Crystal	Case	Theory	Remark	Film energy relative to the polar orthorhombic phase (Pca2_1) film [meV per formula unit]
gallium-doped ZrO₂ in the polar Pca2_1 phase, Ga on 6.25% of cation sites with compensating V_O on 1.56% of O sites	on a (001) polar-phase template at +3% epitaxial strain, in its own energetically favored orientation, one Zr₃₀Ga₂O₆₃ quasirandom configuration	HSE06 on r2SCAN+rVV10 geometries	not checked against measurements; the polar phase is strongly distorted	-19.7